Calculated properties

[r2SCAN+rVV10] Cu2HgSnTe3S (Cm), (20-1) slab: γ_surf = 0.5 J/m²
[r2SCAN] Lu2Sn2O7 (lutetium stannate) (Fd-3m), (211) slab (remark: may be polar): γ_surf = 1.9 J/m²
[r2SCAN] Ti2NbC3 (Pnma), (203) slab: γ_surf = 1.6 J/m²
[r2SCAN+rVV10] Hf6CO (P-31c), (10-10) slab: γ_surf = 2.2 J/m²
[r2SCAN] PrAg2Al3 (P6/mmm), (21-31) surface: γ_surf = 1.2 J/m²
[r2SCAN] UFeAl (Amm2), (131) slab: γ_surf = 1.5 J/m²
[r2SCAN] Pd4Cu5Si (P-1), (10-2) slab: γ_surf = 1.5 J/m²
[r2SCAN+rVV10] Ag2GeSe2S (Cmc21), (100) slab: γ_surf = 0.2 J/m²
[r2SCAN] Nb6RhPd (Pm-3), (321) slab: γ_surf = 2.6 J/m²
[r2SCAN] CaHf4N5 (R-3m), (0001) slab: γ_surf = 1.7 J/m²
[r2SCAN] VCo2B4 (Immm), (110) slab, non-spin-polarized: γ_surf = 2.7 J/m²
[r2SCAN] Ca3VN3 (Cmcm), (001) slab: γ_surf = 0.9 J/m²
[r2SCAN] CaY2Ge4O12 (Cmme), (041) surface: γ_surf = 1.3 J/m²
[r2SCAN] Ta2Nb3O12 (Pbcn), (100) slab: γ_surf = 0.6 J/m²
[r2SCAN] ErSiH (Cmcm), (001) slab: γ_surf = 1.2 J/m²
[r2SCAN+rVV10] Na2CdS2 (P3m1), (0001) slab: γ_surf = 0.5 J/m²
[r2SCAN] Ra5Ta4O15 (P-3m1), (01-12) slab: γ_surf = 0.8 J/m²
[r2SCAN] V4C3 (Cmmm), (201) slab: γ_surf = 1.8 J/m²
[r2SCAN+rVV10] MgScAlO4 (R3m), (10-11) surface: γ_surf = 1.5 J/m²
[r2SCAN] LaPd2In (P63/mmc), (11-20) slab: γ_surf = 1.1 J/m²
[r2SCAN] Sc4In2O9 (P-3c1), (0001) slab: γ_surf = 1.5 J/m²
[r2SCAN] Fe8Ni (I4/mmm), (101) surface: γ_surf = 2.5 J/m²
[r2SCAN] TiNb4C4 (C2/m), (131) surface: γ_surf = 2.4 J/m²
[r2SCAN+U] LuVO3 perovskite, (001) slab: γ_surf = 1.7 J/m²